formula & symmetry & functional & result \\
\hline
Rh4Y3 & R-3, #148 & DFT-r2SCAN & average QTAIM atomic volume of Y 14.0 Å³; average QTAIM atomic volume of Rh 22.5 Å³ \\
HgZr3 & Pm-3n, #223 & DFT-r2SCAN & average QTAIM atomic volume of Zr 19.1 Å³; average QTAIM atomic volume of Hg 29.9 Å³ \\
Cu5Pt4Ge & P-1, #2 & DFT-r2SCAN & average QTAIM atomic volume of Pt 17.3 Å³; average QTAIM atomic volume of Cu 10.5 Å³; average QTAIM atomic volume of Ge 11.8 Å³ \\
Ga16Ir7Zr6 & Fm-3m, #225 & DFT-r2SCAN & average QTAIM atomic volume of Zr 15.1 Å³; average QTAIM atomic volume of Ir 22.0 Å³; average QTAIM atomic volume of Ga 14.0 Å³ \\
Sn3Nb2Hf4C3 & C2/c, #15 & DFT-r2SCAN & average QTAIM atomic volume of Hf 13.5 Å³; average QTAIM atomic volume of Nb 14.7 Å³; average QTAIM atomic volume of Sn 25.9 Å³; average QTAIM atomic volume of C 13.2 Å³ \\
CoFe2 & P4/mmm, #123 & DFT-r2SCAN & average QTAIM atomic volume of Fe 11.3 Å³; average QTAIM atomic volume of Co 11.9 Å³ \\
In2AgMg8 & P4/mmm, #123 & DFT-r2SCAN & average QTAIM atomic volume of Mg 11.5 Å³; average QTAIM atomic volume of Ag 47.1 Å³; average QTAIM atomic volume of In 53.4 Å³ \\
Pt4Co3V2 & C2/m, #12 & DFT-r2SCAN & average QTAIM atomic volume of V 9.2 Å³; average QTAIM atomic volume of Co 10.8 Å³; average QTAIM atomic volume of Pt 17.4 Å³ \\
MnGeS3O12 & R3c, #161 & r²SCAN+U & average QTAIM atomic volume of Mn 10.5 Å³; average QTAIM atomic volume of Ge 6.0 Å³; average QTAIM atomic volume of S 3.4 Å³; average QTAIM atomic volume of O 14.9 Å³ \\
NiRb3O3 & C2/m, #12 & r²SCAN+U & average QTAIM atomic volume of Rb 24.9 Å³; average QTAIM atomic volume of Ni 10.6 Å³; average QTAIM atomic volume of O 17.5 Å³ \\
GaCdPr & P-62m, #189 & DFT-r2SCAN & average QTAIM atomic volume of Pr 23.0 Å³; average QTAIM atomic volume of Cd 24.2 Å³; average QTAIM atomic volume of Ga 25.1 Å³ \\
BaFrPS4 & Pnma, #62 & r²SCAN+rVV10 & average QTAIM atomic volume of Fr 40.0 Å³; average QTAIM atomic volume of Ba 26.8 Å³; average QTAIM atomic volume of P 9.8 Å³; average QTAIM atomic volume of S 31.2 Å³ \\
PtPd6Sr3B2 & R-3m, #166 & DFT-r2SCAN & average QTAIM atomic volume of Sr 17.6 Å³; average QTAIM atomic volume of Pd 19.3 Å³; average QTAIM atomic volume of Pt 26.1 Å³; average QTAIM atomic volume of B 7.6 Å³ \\
SrMgSb2 & Pnma & r²SCAN+rVV10 & average QTAIM atomic volume of Sr 20.9 Å³; average QTAIM atomic volume of Mg 7.2 Å³; average QTAIM atomic volume of Sb 45.6 Å³ \\
Ir12Ru3Co & P4/mmm, #123 & DFT-r2SCAN & average QTAIM atomic volume of Co 9.4 Å³; average QTAIM atomic volume of Ru 12.4 Å³; average QTAIM atomic volume of Ir 14.7 Å³ \\
Mg7Y & Fm-3m, #225 & DFT-r2SCAN & average QTAIM atomic volume of Y 29.4 Å³; average QTAIM atomic volume of Mg 23.8 Å³ \\
Ga3Au2MgCa2 & Cm, #8 & DFT-r2SCAN & average QTAIM atomic volume of Ca 14.1 Å³; average QTAIM atomic volume of Mg 8.0 Å³; average QTAIM atomic volume of Au 30.7 Å³; average QTAIM atomic volume of Ga 22.2 Å³ \\
PdCoFe6 & R-3m, #166 & DFT-r2SCAN & average QTAIM atomic volume of Fe 11.4 Å³; average QTAIM atomic volume of Co 12.2 Å³; average QTAIM atomic volume of Pd 16.6 Å³ \\
Y5Al4 & C2/m & DFT-r2SCAN & average QTAIM atomic volume of Y 19.7 Å³; average QTAIM atomic volume of Al 34.4 Å³ \\
PuYO4 & P4/mmm, #123 & r²SCAN+U & average QTAIM atomic volume of Y 11.7 Å³; average QTAIM atomic volume of Pu 14.1 Å³; average QTAIM atomic volume of O 12.3 Å³ \\
Ca2PtCuN & P4/mmm & DFT-r2SCAN & average QTAIM atomic volume of Ca 12.7 Å³; average QTAIM atomic volume of Pt 33.2 Å³; average QTAIM atomic volume of Cu 15.6 Å³; average QTAIM atomic volume of N 14.0 Å³ \\
Sn2Cu3Ca & C2/m, #12 & DFT-r2SCAN & average QTAIM atomic volume of Ca 15.5 Å³; average QTAIM atomic volume of Cu 15.6 Å³; average QTAIM atomic volume of Sn 28.8 Å³ \\
HfMgF6 & Fm-3m, #225 & DFT-r2SCAN & average QTAIM atomic volume of Mg 4.5 Å³; average QTAIM atomic volume of Hf 9.7 Å³; average QTAIM atomic volume of F 16.6 Å³ \\
SnGa3Au4Ca2 & P-4m2, #115 & DFT-r2SCAN & average QTAIM atomic volume of Ca 14.8 Å³; average QTAIM atomic volume of Au 27.3 Å³; average QTAIM atomic volume of Ga 16.9 Å³; average QTAIM atomic volume of Sn 22.9 Å³ \\
Ge3As2Te6 & R-3m, #166 & r²SCAN+rVV10 & average QTAIM atomic volume of Ge 19.7 Å³; average QTAIM atomic volume of As 21.1 Å³; average QTAIM atomic volume of Te 32.8 Å³ \\
Bi3AgSe5 & C2/m, #12 & r²SCAN+rVV10 & average QTAIM atomic volume of Ag 20.1 Å³; average QTAIM atomic volume of Bi 24.5 Å³; average QTAIM atomic volume of Se 30.6 Å³ \\
tungsten diarsenide & Cmc21, #36 & DFT-r2SCAN & average QTAIM atomic volume of W 15.3 Å³; average QTAIM atomic volume of As 18.0 Å³ \\
GaNi2Mg & Fm-3m, #225 & DFT-r2SCAN & average QTAIM atomic volume of Mg 4.9 Å³; average QTAIM atomic volume of Ni 15.3 Å³; average QTAIM atomic volume of Ga 14.5 Å³ \\
BiZr2P & R3m, #160 & DFT-r2SCAN & average QTAIM atomic volume of Zr 15.5 Å³; average QTAIM atomic volume of Bi 33.0 Å³; average QTAIM atomic volume of P 24.2 Å³ \\
Tc3Nb2Ta & P4/mmm, #123 & DFT-r2SCAN & average QTAIM atomic volume of Ta 13.8 Å³; average QTAIM atomic volume of Nb 13.5 Å³; average QTAIM atomic volume of Tc 18.4 Å³ \\
RhCoZrSi2 & I-4m2, #119 & DFT-r2SCAN & average QTAIM atomic volume of Zr 13.9 Å³; average QTAIM atomic volume of Co 12.6 Å³; average QTAIM atomic volume of Rh 18.4 Å³; average QTAIM atomic volume of Si 13.4 Å³ \\
Ca5PdAu4 & P4/mmm & DFT-r2SCAN & average QTAIM atomic volume of Ca 13.7 Å³; average QTAIM atomic volume of Pd 30.5 Å³; average QTAIM atomic volume of Au 32.9 Å³ \\